According to r²SCAN+rVV10, acetylacetone (enol) adsorbed on chlorinated monoclinic HfO2(-111), with 2.3 terminal Cl and 6.9 bridging Cl per nm² (coverage 0.76 × 10¹⁴ cm⁻², molecular state) has a shortest non-bonded adsorbate O to surface Cl distance of 3.15 angstrom and a largest change in O-H bond length on adsorption of -0.013 angstrom.